{"compound": "CHNH on Si-terminated C54-TiSi₂(111)", "method": "rev-vdW-DF2", "closest C(ads)–Si(surf) contact [Å]": 1.81, "closest C(ads)–Ti(surf) contact [Å]": 2.33, "closest N(ads)–Si(surf) contact [Å]": 1.83, "closest N(ads)–Ti(surf) contact [Å]": 2.27, "C–H bond distance in the adsorbate [Å]": 1.09, "C–N bond distance in the adsorbate [Å]": 1.40}
{"compound": "adsorbed C₂H₅ on Si-terminated NiSi₂(111)", "method": "rev-vdW-DF2", "closest C(ads)–Si(surf) contact [Å]": 1.91, "C–H bond distance in the adsorbate [Å]": 1.10, "intramolecular C–C bond length of the adsorbed species [Å]": 1.53}